Relaxed structures from a DFT study of these cases:
- an O vacancy with added H near the interface of amorphous SiO2 on β-Ga2O3(-201)
- an O vacancy near the interface of amorphous SiO2 on β-Ga2O3(-201)

They can include metastable forms and reference structures, such as a clean host or a free molecule. Learned potentials proposed many of the starting structures, and made any amorphous part.

A periodic cell (Ga60HO155Si33, charge -1), relaxed in r2SCAN:
249
Lattice="10.5862 0 0 0.3246 10.5813 0 0 0 27.0751" pbc="T T T"
Ga 4.095 6.858 0.312
Ga 7.991 0.607 0.387
Ga 10.259 2.903 0.656
Ga 1.759 4.775 0.7
O 9.782 1.118 0.841
O 3.513 5.178 0.831
O 5.823 7.192 0.901
O 8.042 9.406 0.894
O 1.427 3.035 1.111
O 8.966 6.56 1.06
O 2.067 0.336 1.224
Ga 6.372 8.855 1.348
O 10.763 8.896 1.267
O 6.929 1.658 1.408
O 3.027 8.017 1.383
O 4.111 2.388 1.474
O 6.288 4.488 1.454
O 5.126 10.126 1.525
O 9.057 3.883 1.563
O 0.825 6 1.677
Ga 4.554 4.099 2.218
Ga 0.153 0.084 2.287
Ga 7.435 3.252 2.312
Ga 6.579 6.115 2.328
Ga 9.033 8.463 2.271
Ga 5.31 1.224 2.352
Ga 2.472 2.103 2.41
Ga 1.476 7.556 2.443
Ga 3.526 9.616 2.436
Ga 9.685 5.476 2.55
O 7.204 8.002 2.978
O 0.788 1.535 3.307
O 1.707 9.322 3.331
O 9.521 10.06 3.253
O 2.973 3.693 3.39
O 7.944 5.316 3.447
O 5.072 5.688 3.38
O 10.042 7.294 3.418
O 3.486 0.753 3.462
O 5.774 2.883 3.455
O 6.369 0.092 3.623
O 8.535 2.276 3.632
O 0.138 4.378 3.708
O 4.552 8.534 3.669
O 2.328 6.536 3.78
Ga 8.032 0.608 4.172
Ga 10.223 2.689 4.2
Ga 1.841 4.825 4.243
Ga 4.049 6.876 4.283
Ga 6.205 9.042 4.279
Ga 1.531 9.428 5.236
Ga 3.404 0.937 5.313
Ga 5.573 3.095 5.269
Ga 7.752 5.242 5.3
Ga 9.918 7.334 5.295
O 7.272 3.558 5.836
O 1.02 7.772 5.841
O 3.213 9.833 5.833
O 5.09 1.412 5.858
O 9.455 5.651 5.863
O 0.026 0.048 5.976
O 7.875 0.726 6.036
O 6.555 6.44 6.002
O 8.699 8.528 5.97
O 2.24 2.151 6.058
O 10.08 2.822 6.056
O 4.411 4.28 6.055
O 1.655 4.928 6.093
O 3.832 7.045 6.115
O 6.004 9.173 6.089
Ga 9.371 10.046 7.035
Ga 6.085 0.366 7.124
Ga 0.676 1.566 7.063
Ga 8.281 2.472 7.061
Ga 2.87 3.686 7.106
Ga 10.485 4.562 7.111
Ga 5.033 5.805 7.113
Ga 2.055 6.684 7.099
Ga 7.181 7.936 7.12
Ga 4.213 8.802 7.141
O 9.489 1.22 8.047
O 6.759 1.888 8.147
O 1.089 3.319 8.136
O 8.931 3.962 8.136
O 3.244 5.422 8.104
O 0.505 6.104 8.121
O 5.436 7.553 8.107
O 2.652 8.218 8.113
O 7.609 9.694 8.076
O 4.827 10.372 8.085
O 10.394 8.956 8.239
O 1.674 0.479 8.282
O 3.91 2.626 8.338
O 6.098 4.712 8.276
O 8.247 6.813 8.259
Ga 3.344 0.965 8.918
Ga 7.763 5.157 8.913
Ga 9.912 7.297 8.868
Ga 1.481 9.401 8.896
Ga 5.584 3.072 8.959
Ga 9.343 1.363 9.887
Ga 0.947 3.426 10.021
Ga 3.094 5.534 9.967
Ga 5.301 7.631 10.004
Ga 7.421 9.843 9.969
O 4.806 5.917 10.402
O 7.024 8.108 10.372
O 9.141 10.276 10.411
O 0.423 1.761 10.542
O 2.63 3.871 10.588
O 5.878 0.379 10.717
O 3.103 1.135 10.725
O 2.002 6.79 10.738
O 9.791 7.352 10.715
O 4.181 8.896 10.665
O 1.28 9.438 10.726
O 5.574 3.228 10.81
O 10.37 4.623 10.848
O 7.633 5.216 10.759
O 8.344 2.401 11.091
Ga 0.471 6.204 11.684
Ga 7.947 7.141 11.72
Ga 10.134 9.197 11.696
Ga 5.742 4.919 11.792
Ga 2.68 8.363 11.757
Ga 4.596 10.494 11.787
Ga 1.455 0.688 11.884
Ga 6.38 1.837 11.935
Ga 8.781 4.162 11.886
Ga 3.521 2.818 12.009
O 6.27 6.568 12.443
O 8.584 8.69 12.609
O 10.374 0.198 12.669
O 4.701 1.544 12.739
O 2.96 10.015 12.668
Ga 9.091 1.459 12.802
O 4.186 4.423 12.834
O 0.694 7.857 12.844
O 1.91 2.305 12.896
O 8.972 5.894 12.915
O 1.424 5.162 12.98
O 3.677 7.299 12.969
O 7.448 0.862 13.076
O 6.927 3.725 13.138
H 5.607 9.233 13.134
O 9.687 3.136 13.262
Ga 3.099 5.722 13.567
Ga 0.83 3.549 13.7
Ga 5.49 7.707 13.718
Ga 7.755 9.607 14.213
Si 8.454 6.363 14.46
Si 0.548 7.842 14.477
O 7.254 7.391 14.572
Si 7.019 3.757 14.798
O 1.678 6.814 15.042
O 9.778 7.148 15.045
O 0.89 9.328 14.984
O 8.043 4.962 15.196
O 7.572 2.372 15.442
O 0.794 4.15 15.436
O 4.698 7.411 15.354
O 5.552 3.991 15.512
O 9.374 0.425 15.708
O 3.185 5.142 15.688
Si 1.544 5.459 15.952
Si 0.568 10.412 16.136
O 1.282 1.071 16.354
Si 8.098 1.187 16.397
Si 4.237 4.091 16.425
O 3.314 2.77 16.493
Si 4.809 8.1 16.758
O 3.884 9.451 16.926
O 6.861 0.388 17.091
O 6.345 8.5 17.165
Si 2.19 1.987 17.355
O 0.964 5.917 17.37
O 0.568 9.514 17.474
O 8.893 1.788 17.678
O 4.552 4.588 17.947
O 4.225 7.152 17.97
Si 6.741 9.761 18.082
O 8.031 4.177 18.195
O 1.306 2.942 18.337
O 3.069 1.091 18.362
Si 3.823 10.13 18.403
O 9.162 6.43 18.704
Si 8.414 2.753 18.844
Si 4.883 5.947 18.801
O 6.48 6.21 18.846
Si 0.196 6.261 18.753
Si 1.018 9.185 18.983
O 5.368 10.074 18.951
Si 7.894 5.505 19.107
O 7.988 9.433 19.081
O 2.593 9.448 19.239
O 0.785 7.631 19.328
O 7.064 2.211 19.575
Si 0.608 3.439 19.722
O 0.553 5.052 19.747
O 9.687 2.858 19.842
O 10.555 10.07 19.866
O 4.304 5.922 20.32
Si 9.007 9.772 20.294
O 7.903 5.015 20.654
O 8.121 0.454 21.111
Si 6.966 1.567 21.064
O 1.375 3.044 21.071
O 5.521 0.893 21.331
O 9.105 8.545 21.351
O 3.337 10.299 21.746
Si 4.392 5.601 21.92
Si 7.306 4.372 22.018
O 7.356 2.752 22.091
Si 4.151 0.842 22.184
O 3.551 2.321 22.157
O 5.734 4.728 22.158
Si 2.334 3.348 22.329
O 3.025 4.81 22.319
O 0.896 8.799 22.561
Si 9.834 8.669 22.795
Si 2.173 9.795 22.827
O 4.514 6.883 22.913
O 8.268 4.942 23.179
O 1.19 0.604 23.291
O 9.295 10.033 23.506
O 9.325 7.368 23.62
O 4.531 0.561 23.731
O 1.489 3.11 23.721
O 3.066 9.206 24.033
Si 8.266 6.235 24.149
O 6.726 6.65 24.261
Si 0.944 1.735 24.396
Si 5.217 7.2 24.373
O 5.54 8.785 24.613
Si 4.408 9.908 24.655
O 9.953 1.62 24.763
Si 9.01 0.268 24.902
O 8.704 5.801 25.624
O 4.274 6.716 25.578
O 7.689 0.754 25.662
O 1.71 1.425 25.804
O 9.921 9.708 25.915
O 4.093 10.445 26.148
O 0.225 7.237 26.302
O 1.797 9.381 26.324
Si 2.267 0.163 26.675
O 10.711 4.642 26.709
Si 0.367 8.785 26.695
Si 9.786 6.046 26.778

A periodic cell (Ga60HO155Si33, charge -1), relaxed in r2SCAN:
249
Lattice="10.5862 0 0 0.3246 10.5813 0 0 0 27.0751" pbc="T T T"
Ga 4.089 6.868 0.321
Ga 7.984 0.628 0.369
Ga 10.259 2.923 0.659
Ga 1.757 4.792 0.707
O 9.775 1.14 0.826
O 3.507 5.196 0.856
O 5.818 7.219 0.893
O 8.037 9.432 0.892
O 1.426 3.053 1.119
O 8.958 6.579 1.06
O 2.053 0.354 1.208
Ga 6.364 8.883 1.335
O 10.757 8.911 1.262
O 6.928 1.688 1.388
O 6.29 4.517 1.443
O 3.018 8.039 1.372
O 4.106 2.417 1.468
O 5.118 10.155 1.505
O 9.059 3.91 1.561
O 0.817 6.023 1.673
Ga 4.558 4.123 2.22
Ga 0.149 0.109 2.278
Ga 5.309 1.251 2.334
Ga 7.434 3.278 2.3
Ga 6.582 6.143 2.317
Ga 9.027 8.489 2.265
Ga 2.471 2.13 2.412
Ga 1.467 7.581 2.44
Ga 3.517 9.644 2.419
Ga 9.684 5.502 2.554
O 7.2 8.03 2.968
O 9.519 10.085 3.248
O 0.781 1.559 3.308
O 1.7 9.352 3.321
O 3.479 0.78 3.447
O 5.776 2.916 3.44
O 2.975 3.712 3.402
O 7.945 5.353 3.441
O 5.078 5.715 3.376
O 10.038 7.323 3.413
O 6.368 0.124 3.6
O 8.535 2.304 3.623
O 4.546 8.563 3.647
O 0.137 4.405 3.714
O 2.326 6.558 3.771
Ga 8.028 0.638 4.16
Ga 10.22 2.716 4.206
Ga 1.842 4.85 4.248
Ga 4.048 6.905 4.268
Ga 6.197 9.076 4.257
Ga 1.521 9.474 5.226
Ga 3.396 0.986 5.299
Ga 5.572 3.146 5.254
Ga 7.749 5.291 5.291
Ga 9.914 7.374 5.289
O 5.087 1.46 5.82
O 7.272 3.608 5.815
O 1.014 7.814 5.822
O 3.206 9.88 5.806
O 9.447 5.695 5.867
O 0.025 0.095 5.985
O 7.879 0.766 6.022
O 4.411 4.328 6.047
O 6.557 6.485 6.004
O 8.703 8.567 5.976
O 2.233 2.196 6.057
O 10.07 2.864 6.066
O 1.651 4.97 6.098
O 3.833 7.086 6.096
O 6.008 9.218 6.063
Ga 9.368 10.094 7.033
Ga 6.088 0.429 7.089
Ga 0.677 1.609 7.077
Ga 8.28 2.533 7.051
Ga 2.876 3.729 7.106
Ga 10.473 4.611 7.12
Ga 5.033 5.854 7.108
Ga 2.046 6.727 7.081
Ga 7.173 7.99 7.11
Ga 4.207 8.851 7.107
O 4.83 10.427 8.025
O 9.474 1.27 8.067
O 6.752 1.973 8.082
O 1.082 3.365 8.138
O 8.909 4.026 8.146
O 3.253 5.478 8.096
O 0.486 6.161 8.112
O 5.43 7.618 8.089
O 2.634 8.266 8.064
O 7.604 9.75 8.06
O 1.677 0.524 8.293
O 3.912 2.669 8.328
O 6.076 4.774 8.3
O 8.217 6.886 8.296
O 10.387 9.016 8.254
Ga 3.368 0.994 8.912
Ga 7.737 5.222 8.93
Ga 9.898 7.357 8.865
Ga 1.493 9.439 8.897
Ga 5.58 3.106 8.971
Ga 9.32 1.385 9.905
Ga 3.103 5.633 9.948
Ga 7.361 9.964 9.93
Ga 0.949 3.478 10.016
Ga 5.23 7.806 9.97
O 6.944 8.242 10.445
O 4.032 9.086 10.434
O 5.913 0.709 10.467
O 4.792 6.094 10.456
O 9.09 10.319 10.464
O 0.385 1.823 10.56
O 2.625 3.971 10.573
O 3.09 1.261 10.699
O 1.946 6.862 10.655
O 9.737 7.397 10.725
O 1.22 9.489 10.722
O 5.555 3.416 10.809
O 10.324 4.65 10.814
O 7.617 5.306 10.797
O 8.3 2.41 11.157
Ga 0.453 6.239 11.628
Ga 4.247 0.056 11.737
Ga 7.934 7.146 11.713
Ga 2.679 8.497 11.678
Ga 10.116 9.219 11.721
Ga 5.7 5.088 11.826
Ga 1.427 0.785 11.886
Ga 6.369 1.989 11.874
Ga 8.777 4.187 11.914
Ga 3.52 2.948 11.991
H 5.753 9.701 12.285
O 8.539 8.703 12.637
O 2.937 10.141 12.622
O 10.347 0.219 12.7
O 4.714 1.694 12.697
O 6.36 6.617 12.662
Ga 9.05 1.452 12.841
O 3.677 7.501 12.839
O 0.658 7.853 12.838
O 1.923 2.383 12.865
O 4.163 4.564 12.862
O 1.405 5.21 12.901
O 8.999 5.858 12.946
O 7.371 0.807 13.067
O 6.931 3.643 13.168
O 9.706 3.113 13.254
Ga 3.064 5.953 13.383
Ga 7.089 9.669 13.438
Ga 0.847 3.609 13.674
Ga 6.018 7.697 14.197
Si 0.674 7.723 14.464
Si 8.656 6.123 14.579
Si 7.059 3.62 14.827
O 1.904 6.722 14.962
O 0.943 9.205 15.02
O 10.027 6.877 15.076
O 7.508 7.07 15.059
O 8.266 4.652 15.189
O 7.548 2.168 15.395
O 0.921 4.138 15.413
O 4.711 7.252 15.38
O 5.634 3.909 15.608
O 9.28 0.181 15.688
Si 1.677 5.42 15.993
O 3.264 5.082 16.059
Si 0.542 10.313 16.116
O 1.195 1.039 16.266
Si 8.094 1.046 16.402
O 3.399 2.607 16.483
Si 4.311 3.951 16.547
Si 4.742 7.907 16.819
O 6.856 0.183 16.994
O 3.792 9.237 16.973
O 6.266 8.356 17.218
Si 2.17 1.898 17.271
O 0.945 5.977 17.309
O 0.596 9.495 17.501
O 8.881 1.677 17.656
O 4.196 6.928 18.006
O 4.69 4.343 18.098
Si 6.695 9.642 18.076
O 8.065 4.093 18.2
O 2.939 0.935 18.3
O 1.331 2.903 18.251
Si 3.76 10.004 18.408
Si 10.767 6.221 18.71
O 9.145 6.367 18.689
Si 8.446 2.663 18.832
Si 4.909 5.771 18.866
O 6.491 6.118 18.903
O 5.323 10.03 18.913
Si 0.994 9.126 19.015
Si 7.91 5.417 19.123
O 7.939 9.364 19.093
O 0.729 7.579 19.349
O 2.573 9.335 19.311
O 7.097 2.121 19.561
Si 0.647 3.377 19.652
O 0.555 4.985 19.663
O 9.743 2.752 19.796
O 10.511 10.014 19.872
Si 8.969 9.693 20.304
O 4.31 5.82 20.371
O 7.938 4.916 20.669
O 1.442 3.013 20.996
O 8.078 0.363 21.135
Si 6.954 1.502 21.056
O 5.486 0.867 21.286
O 9.087 8.466 21.357
O 3.32 10.257 21.747
Si 7.32 4.301 22.038
Si 4.403 5.533 21.97
O 7.354 2.68 22.088
Si 4.142 0.789 22.179
O 3.536 2.264 22.209
O 5.753 4.668 22.2
Si 2.324 3.303 22.315
O 3.029 4.755 22.37
O 0.886 8.75 22.563
Si 9.825 8.607 22.798
Si 2.165 9.744 22.832
O 4.521 6.831 22.939
O 8.271 4.874 23.205
O 1.181 0.548 23.305
O 9.271 9.966 23.507
O 9.331 7.302 23.624
O 4.575 0.474 23.703
O 1.417 3.073 23.666
O 3.072 9.154 24.029
Si 8.266 6.18 24.161
O 6.73 6.611 24.265
Si 0.901 1.705 24.373
Si 5.218 7.149 24.402
O 9.909 1.586 24.717
O 5.527 8.732 24.68
Si 4.405 9.865 24.658
Si 8.974 0.234 24.884
O 7.656 0.732 25.642
O 8.696 5.77 25.644
O 4.268 6.651 25.594
O 1.664 1.44 25.793
O 9.895 9.706 25.922
O 4.064 10.466 26.122
O 10.799 7.242 26.296
O 1.776 9.394 26.306
Si 2.241 0.18 26.658
O 10.718 4.651 26.711
Si 0.354 8.79 26.692
Si 9.783 6.05 26.786

A periodic cell (Ga60HO155Si33, net moment 1 μB), relaxed in r2SCAN:
249
Lattice="10.5862 0 0 0.3246 10.5813 0 0 0 27.0751" pbc="T T T"
Ga 4.092 6.858 0.299
Ga 7.989 0.611 0.373
Ga 10.257 2.907 0.641
Ga 1.754 4.78 0.688
O 9.778 1.123 0.836
O 3.507 5.184 0.835
O 5.818 7.195 0.896
O 8.042 9.412 0.892
O 1.422 3.043 1.112
O 8.96 6.556 1.053
O 2.063 0.34 1.218
Ga 6.37 8.859 1.325
O 10.757 8.897 1.264
O 6.934 1.66 1.407
O 3.028 8.018 1.38
O 4.109 2.397 1.472
O 6.288 4.494 1.453
O 5.128 10.131 1.521
O 9.063 3.879 1.572
O 0.827 5.996 1.686
Ga 4.551 4.108 2.211
Ga 0.148 0.092 2.277
Ga 5.31 1.231 2.338
Ga 7.434 3.255 2.304
Ga 6.578 6.123 2.323
Ga 9.029 8.472 2.268
Ga 2.469 2.111 2.402
Ga 1.473 7.563 2.429
Ga 3.521 9.623 2.417
Ga 9.685 5.479 2.538
O 7.197 8.012 2.974
O 0.785 1.54 3.309
O 1.703 9.33 3.326
O 9.519 10.068 3.257
O 2.972 3.697 3.395
O 7.946 5.327 3.446
O 5.072 5.696 3.381
O 10.036 7.301 3.416
O 3.483 0.761 3.454
O 5.774 2.89 3.451
O 6.36 0.111 3.632
O 8.524 2.29 3.649
O 10.712 4.395 3.727
O 4.536 8.553 3.674
O 2.315 6.554 3.789
Ga 8.028 0.616 4.167
Ga 10.22 2.698 4.191
Ga 1.837 4.837 4.231
Ga 4.042 6.887 4.266
Ga 6.194 9.055 4.261
Ga 1.532 9.438 5.221
Ga 3.406 0.951 5.296
Ga 5.579 3.101 5.259
Ga 7.762 5.243 5.29
Ga 9.927 7.337 5.285
O 3.206 9.855 5.841
O 5.085 1.426 5.87
O 7.269 3.57 5.857
O 9.452 5.666 5.888
O 1.018 7.789 5.856
O 0.029 0.053 5.981
O 7.874 0.729 6.043
O 6.57 6.439 6.011
O 8.713 8.529 5.983
O 2.247 2.159 6.064
O 10.079 2.83 6.06
O 4.422 4.288 6.054
O 1.662 4.939 6.093
O 3.84 7.055 6.108
O 6.009 9.181 6.082
Ga 0.675 1.577 7.049
Ga 9.379 10.053 7.028
Ga 6.091 0.374 7.114
Ga 8.285 2.476 7.062
Ga 2.878 3.701 7.09
Ga 10.494 4.567 7.107
Ga 5.044 5.81 7.094
Ga 2.067 6.693 7.089
Ga 7.194 7.94 7.101
Ga 4.222 8.814 7.115
O 9.485 1.227 8.06
O 1.096 3.328 8.139
O 3.262 5.438 8.106
O 0.522 6.105 8.133
O 5.446 7.566 8.094
O 2.672 8.225 8.118
O 7.608 9.694 8.082
O 4.837 10.378 8.095
O 6.765 1.89 8.164
O 8.941 3.962 8.157
O 1.662 0.497 8.284
O 3.913 2.654 8.338
O 6.093 4.735 8.303
O 8.242 6.833 8.289
O 10.394 8.971 8.255
Ga 3.337 0.99 8.871
Ga 7.77 5.163 8.904
Ga 9.924 7.3 8.85
Ga 1.494 9.408 8.874
Ga 5.59 3.082 8.958
Ga 9.338 1.363 9.894
Ga 0.957 3.434 10.012
Ga 3.118 5.549 9.959
Ga 5.301 7.656 9.959
Ga 7.433 9.833 9.957
O 4.817 5.963 10.446
O 7.01 8.111 10.418
O 9.145 10.276 10.427
O 0.406 1.783 10.562
O 2.635 3.896 10.595
O 3.1 1.171 10.69
O 2.032 6.805 10.75
O 9.809 7.35 10.712
O 4.215 8.917 10.681
O 1.309 9.451 10.715
O 5.931 0.373 10.775
O 5.583 3.239 10.817
O 7.654 5.216 10.77
O 10.378 4.615 10.876
O 8.324 2.354 11.168
Ga 0.504 6.202 11.679
Ga 7.974 7.085 11.671
Ga 10.182 9.19 11.656
Ga 4.577 10.565 11.701
Ga 5.741 4.923 11.791
Ga 2.708 8.38 11.751
Ga 1.46 0.708 11.882
Ga 8.795 4.151 11.91
Ga 6.407 1.854 11.977
Ga 3.529 2.853 12.01
O 6.346 6.5 12.56
O 8.612 8.678 12.562
O 2.993 10.042 12.648
O 10.384 0.186 12.667
O 4.708 1.559 12.73
Ga 9.105 1.44 12.845
O 4.197 4.446 12.846
O 0.71 7.864 12.834
O 1.921 2.319 12.892
O 8.986 5.906 12.929
O 1.446 5.173 12.988
O 3.704 7.326 12.989
O 6.932 3.665 13.147
O 7.459 0.792 13.174
O 9.691 3.124 13.289
H 5.809 9.231 13.32
Ga 3.112 5.742 13.602
Ga 0.842 3.56 13.704
Ga 5.486 7.66 13.737
Ga 7.669 9.525 13.942
Si 8.465 6.422 14.453
Si 0.574 7.849 14.468
O 7.359 7.586 14.577
Si 6.99 3.773 14.808
O 1.708 6.832 15.04
O 9.813 7.144 15.047
O 0.88 9.344 14.959
O 7.919 5.065 15.173
O 0.76 4.179 15.428
O 4.772 7.292 15.374
O 7.615 2.425 15.468
O 5.516 3.943 15.506
O 9.27 0.341 15.662
O 3.167 5.13 15.672
Si 1.532 5.473 15.952
Si 0.504 10.404 16.115
O 1.168 1.104 16.311
Si 8.089 1.203 16.403
O 3.249 2.753 16.441
Si 4.197 4.058 16.416
Si 4.82 8.037 16.763
O 3.881 9.383 16.874
O 6.834 0.346 16.973
O 6.349 8.471 17.154
Si 2.123 1.98 17.314
O 0.957 5.935 17.364
O 0.537 9.509 17.45
O 8.896 1.724 17.696
O 4.503 4.541 17.939
O 4.218 7.111 17.97
Si 6.729 9.762 18.041
O 8.063 4.135 18.172
O 3.01 1.046 18.27
O 1.28 2.939 18.32
Si 3.797 10.099 18.339
Si 10.755 6.257 18.746
O 9.134 6.415 18.675
Si 4.862 5.894 18.799
O 6.462 6.138 18.801
Si 8.421 2.719 18.854
O 5.347 10.092 18.881
Si 0.996 9.179 18.963
O 7.98 9.478 19.042
Si 7.886 5.464 19.085
O 2.58 9.416 19.19
O 0.744 7.632 19.319
O 7.054 2.186 19.555
Si 0.598 3.43 19.719
O 0.522 5.042 19.73
O 9.688 2.823 19.85
O 10.545 10.079 19.842
O 4.294 5.889 20.315
Si 8.997 9.779 20.276
O 7.889 4.981 20.63
O 8.109 0.45 21.105
Si 6.944 1.552 21.053
O 1.383 3.044 21.055
O 5.499 0.872 21.302
O 9.093 8.544 21.322
O 3.316 10.287 21.728
Si 4.382 5.589 21.923
Si 7.295 4.357 22.009
O 3.543 2.307 22.148
O 7.332 2.738 22.076
Si 4.134 0.824 22.168
O 5.727 4.722 22.154
Si 2.329 3.338 22.326
O 3.017 4.8 22.325
O 0.879 8.792 22.541
Si 9.818 8.662 22.774
Si 2.158 9.783 22.817
O 4.503 6.878 22.903
O 8.261 4.931 23.16
O 1.179 0.593 23.287
O 9.277 10.021 23.494
O 9.31 7.358 23.593
O 4.526 0.539 23.71
O 1.474 3.1 23.71
O 3.054 9.195 24.023
Si 8.255 6.226 24.129
O 6.716 6.64 24.244
Si 0.927 1.727 24.387
Si 5.207 7.19 24.366
O 5.526 8.773 24.62
Si 4.395 9.897 24.645
O 9.935 1.613 24.747
Si 8.995 0.26 24.887
O 8.696 5.798 25.608
O 4.266 6.698 25.57
O 7.675 0.746 25.652
O 1.686 1.426 25.802
O 9.911 9.709 25.908
O 4.08 10.449 26.135
O 10.802 7.236 26.299
O 1.789 9.379 26.323
Si 2.255 0.165 26.665
O 10.701 4.644 26.706
Si 0.357 8.786 26.688
Si 9.772 6.047 26.763
